formula & symmetry & case & theory & remark & change in volume [%] \\
\hline
Mo3ReS8 & P-6m2 & at 1.5 GPa & PBE+D3(BJ) & - & -2.599 \\
LuCrO3 & Pnma & at 9 GPa & GGA-PBEsol & not the ground state & -3.831 \\
AlIn2YN4 & I4/mmm & at 8 GPa & GGA-PBE & - & -4.298 \\
GaCuSSe & Cc & at 8 GPa & GGA-PBEsol & - & -8.016 \\
GaB2N2As & P3m1 & at 5 GPa & GGA-PBEsol & - & -2.519 \\
ordered GeZr0.5Ti0.5O3 & I4mm & at 10 GPa & GGA-PBEsol & - & -9.602 \\
Ru2Ta3 & P4/mmm & at 3 GPa & GGA-PBEsol & - & -1.113 \\
Fe2CaS4 & I4_1/amd & at 6 GPa & GGA-PBE & - & -11.60 \\
ordered Ga0.75Al0.25P & R3m & at 1.5 GPa & GGA-PBE & - & -1.821 \\
AlBiO3 & R3m & at 7.5 GPa & GGA-PBEsol & - & -4.894 \\
ordered BiIn0.5Ga0.5O3 & P-6m2 & at 3 GPa & GGA-PBEsol & - & -1.925 \\
Ga2BAs3 & P3m1 & at 0.5 GPa & r²SCAN & - & -0.580 \\
gamma-TiCu & P4/nmm & at 1.5 GPa & GGA-PBE & - & -1.113 \\
ZrHfAl4C5 & R3m & at 3 GPa & LDA & - & -1.423 \\
NbSnS2Se2 & P3m1 & at 4 GPa & PBE+D3(BJ) & - & -6.747 \\
In2CuPS2 & I-4m2 & at 4.5 GPa & GGA-PBEsol & - & -5.396 \\
ordered CrP0.5As0.5 & P-6m2 & at 1.5 GPa & GGA-PBE & - & -1.444 \\
NiCoLa2 & R3m & at 2 GPa & GGA-PBE & - & -5.371 \\
ordered InCl0.75Br0.25 & P4/mmm & at 4.5 GPa & GGA-PBEsol & - & -10.84 \\
Al5InN3As3 & P3m1 & at 4 GPa & PBE+D3(BJ) & - & -4.725 \\
GeSb2S2Te2 & R3m & at 4 GPa & rev-vdW-DF2 & - & -7.550 \\
GaAlNSb & R3m & at 2 GPa & PBE+D3(BJ) & - & -2.925 \\
GaAgY2 & P4/mmm & at 3 GPa & GGA-PBEsol & - & -3.687 \\
B12PbSn & P4/mmm & at 12 GPa & GGA-PBE & - & -6.730 \\
ordered CsGeCl1.5Br1.5 & P-4m2 & at 1.5 GPa & GGA-PBE & - & -5.177 \\
AlNbTi2C2 & P3m1 & at 9 GPa & GGA-PBE & - & -4.715 \\
ordered Ta0.5Nb0.5Ru & P4mm & at 4 GPa & GGA-PBEsol & - & -1.543 \\
AgCu3Ni2Sn2 & R3m & at 2.5 GPa & GGA-PBE & - & -1.956 \\
SbNbTe4 & P-6m2 & at 1 GPa & PBE+D3(BJ) & - & -3.301 \\
ZnSbAsO & P4/nmm & at 12 GPa & r²SCAN & - & -10.75 \\
Sn3CuAu2 & R-3c & at 3 GPa & GGA-PBEsol & - & -2.966 \\
Sn4C3Ge & P3m1 & at 4 GPa & rev-vdW-DF2 & - & -4.012 \\